Within r²SCAN+rVV10//rev-vdW-DF2, CH$_{2}$CHCHCH$_{2}$* + O* → CH$_{2}$CHCCH$_{2}$* + OH* on Rh(211) (remark: not checked against measurements; the slab's lower magnetic state isn't used) is found to have a reaction energy for separately adsorbed reactants and products of 0.32 eV.
The reaction B-N + HF → B-F + H-N of one molecule with one B-N bond in amorphous SiBCN (hydrogen content 8 at.%, cell composition Si$_{28}$B$_{24}$N$_{54}$C$_{8}$H$_{10}$) (at one 1.44 Å bond picked for a low transition state, with the attacked B bonded to 3 N, and the leaving N to 1 H, 1 B and 1 Si at angles of 116° and 118° to the bond) was studied in r²SCAN+rVV10 (remark: this method missed its lab check on reaction energies; the glass is a bond-switching model; this glass's gap and easiest reactions may be those of defects; the attacked bond doesn't fully break), where its ΔE$_{r}$ with respect to the isolated gas molecule and the empty glass host (exothermic if < 0) equals -1.08 eV.